compound, symmetry, case, theory, average DOS within approximately ±0.4 eV of the Fermi level [states/eV per atom]
Y2TeSe, "P4mm, no. 99", "I dopant on a Te site, on 1 of 8 sublattice sites", HSE06, 0.410
gamma-trititanium pentoxide, "C2/c, no. 15", -, LDA (VWN), 0.716
Sn2Sc4N, "I4/mmm, no. 139", -, r2SCAN+D3(BJ), 0.645
Cu4SiGeTe6, Cm, -, PBEsol+D3(BJ), 0.229
Pt2Hf2Sc, "P4/mbm, no. 127", "Ti dopant on a Sc site, on 1 of 6 sublattice sites", LDA, 0.980
PdHf, "Cmcm, no. 63", "Pt dopant on a Pd site, on 1 of 12 sublattice sites", r2SCAN+SOC, 0.576
β1-trinickel silicide, -, "Re dopant on a Si site, x_Re = 12.5%", PBEsol, 0.642
Y2CdGe2, P4/mbm, "Zn substituting for Cd, 1 in 6", vdW-DF-C09, 0.317